[DFT-r2SCAN] AlB2-type MoB2, Zr substitutional on Mo, 12.5% Zr-doped: density of states within about 0.4 eV of the Fermi level = 0.431 states/eV per atom
[DFT-r2SCAN] MgZn2-type YbCd2, neutral vacancy on the Cd sublattice (12-fold site), periodic cell with 36 atoms (remark: doubtful): density of states within about 0.4 eV of the Fermi level = 3.669 states/eV per atom
[DFT-PBEsol] HgAuCu4Sb2S8 [Amm2]: density of states within about 0.4 eV of the Fermi level = 0.349 states/eV per atom, energy of mixing from AuCu2SbS4 and HgCu2SbS4 in the I-42m structure = 2.490 meV/atom
[DFT-PBEsol] PtPd3Al3Si [R3, #146], Ga substitutional on Pt, 1 in every 4 substituted: density of states within about 0.4 eV of the Fermi level = 0.271 states/eV per atom
[HISS] D022 NbAl3 [I4/mmm, #139], In substitutional on Nb, 11.1% In-doped: density of states within about 0.4 eV of the Fermi level = 0.187 states/eV per atom
[GAM] TiAlCu3 [R3m, #160]: density of states within about 0.4 eV of the Fermi level = 0.719 states/eV per atom, spin polarisation near the Fermi level = 6.15 %, largest spin moment on one atom = 0.109 μB
[r2SCAN+SOC] La5CSe4 [I4, #79], neutral interstitial H atom, periodic cell with 40 atoms: density of states within about 0.4 eV of the Fermi level = 0.462 states/eV per atom
[DFT-PBEsol] AgCu2SnSe4 [I-42m], neutral Sn vacancy, 32-atom cell: density of states within about 0.4 eV of the Fermi level = 0.599 states/eV per atom
[DFT-PBEsol] HfTiNi2Si8 [P1, #1], neutral vacancy on the Si sublattice (site 1 of 8), periodic cell with 36 atoms (remark: doubtful: a label or description may not fit the structure that was computed): density of states within about 0.4 eV of the Fermi level = 0.398 states/eV per atom
[DFT-r2SCAN] YB6 [Pm-3m], Cd substituting for Y, 1 in 8: density of states within about 0.4 eV of the Fermi level = 0.130 states/eV per atom
[DFT-r2SCAN] Hf3TiIr12 [P4/mmm], neutral Ir vacancy (site 1 of 5), 32-atom cell: density of states within about 0.4 eV of the Fermi level = 0.740 states/eV per atom
[r2SCAN-L] Pt2Si [I4/mmm]: density of states within about 0.4 eV of the Fermi level = 0.274 states/eV per atom
[N12] MoN [P6_3/mmc, #194]: density of states within about 0.4 eV of the Fermi level = 0.440 states/eV per atom
[DFT-r2SCAN] Hf2FeIr [Fm-3m, #225], Mn substitutional on Fe, 1 in every 8 substituted: density of states within about 0.4 eV of the Fermi level = 0.413 states/eV per atom, spin polarisation near the Fermi level = 42.01 %, net spin moment of the cell = 6.992 μB, largest spin moment on one atom = 1.898 μB
[rVV10] WMo2VS8 [P3m1, #156], neutral vacancy on the S sublattice (site 6 of 8), periodic cell with 36 atoms: density of states within about 0.4 eV of the Fermi level = 0.197 states/eV per atom, spin polarisation near the Fermi level = -25.28 %, net spin moment of the cell = 2.513 μB, largest spin moment on one atom = 0.765 μB
[DFT-HSE06] LaRhSn2 [P2_1/m, #11]: density of states within about 0.4 eV of the Fermi level = 0.318 states/eV per atom
[vdW-DF-C09] Au3Ag4Sn2 [C2/m, #12]: density of states within about 0.4 eV of the Fermi level = 0.310 states/eV per atom
[DFT-PBEsol] Ir3Al4 [R-3m, #166], neutral vacancy on the Al sublattice (11-fold site), periodic cell with 28 atoms: density of states within about 0.4 eV of the Fermi level = 0.408 states/eV per atom
[rev-vdW-DF2] Zr3GeSi [C2/m, #12], neutral vacancy on the Zr sublattice (next to 4 Ge and 2 Si), periodic cell with 30 atoms: density of states within about 0.4 eV of the Fermi level = 0.723 states/eV per atom
[rVV10] TaSe3 [P2_1/m, #11], Pd substitutional on Ta (site 2 of 2), 1 in every 8 substituted: density of states within about 0.4 eV of the Fermi level = 0.295 states/eV per atom
[DFT-PBEsol] Ti2NbRu6Al3 [P-3m1, #164], neutral Al on the Ti site, periodic cell with 36 atoms: density of states within about 0.4 eV of the Fermi level = 0.662 states/eV per atom
[DFT-PBEsol] Zr8CN2 [C2/m, #12]: density of states within about 0.4 eV of the Fermi level = 0.693 states/eV per atom
[DFT-r2SCAN] Au4AgCu2 [Pbam, #55], neutral vacancy on the Au sublattice (11-fold site), periodic cell with 28 atoms: density of states within about 0.4 eV of the Fermi level = 0.277 states/eV per atom
[SG4] NbW2Cu2Al4 [C2/m, #12]: density of states within about 0.4 eV of the Fermi level = 0.680 states/eV per atom
[HISS] Co2NiB [C2, #5]: density of states within about 0.4 eV of the Fermi level = 0.163 states/eV per atom, spin polarisation near the Fermi level = 19.69 %, largest spin moment on one atom = 2.117 μB
[BEEF-vdW] BaMnP [P4/nmm], As substituting for P, 1 in 8: density of states within about 0.4 eV of the Fermi level = 0.726 states/eV per atom, spin polarisation near the Fermi level = -23.60 %, net spin moment of the cell = 12.4 μB, largest spin moment on one atom = 1.648 μB
[PBEsol+D3] Cu2SnSeTe2 [Cmc21]: density of states within about 0.4 eV of the Fermi level = 0.302 states/eV per atom
[DFT-r2SCAN] La3Ni3Au3Sn5Sb [P2, #3], far configuration: density of states within about 0.4 eV of the Fermi level = 0.398 states/eV per atom
[DFT-r2SCAN] antiperovskite Mn4N, Ag substitutional on Mn (12-fold site), 1 in every 32 substituted: density of states within about 0.4 eV of the Fermi level = 0.721 states/eV per atom, spin polarisation near the Fermi level = -49.17 %, net spin moment of the cell = 108.4 μB, largest spin moment on one atom = 4.022 μB
[vdW-DF-cx] Cr4ZnC2P [P-6m2, #187], In substitutional on Zn, 1 in every 4 substituted (remark: doubtful): density of states within about 0.4 eV of the Fermi level = 0.977 states/eV per atom, spin polarisation near the Fermi level = 4.05 %, net spin moment of the cell = 1.088 μB, largest spin moment on one atom = 0.806 μB
[DFT-r2SCAN] Hf6FeIn2 [P-62m], Pb substituting for In, 1 in 6: density of states within about 0.4 eV of the Fermi level = 0.926 states/eV per atom
[optB88-vdW] W4Mo5 [I4/mmm, #139], Re substitutional on W, 1 in every 12 substituted: density of states within about 0.4 eV of the Fermi level = 0.618 states/eV per atom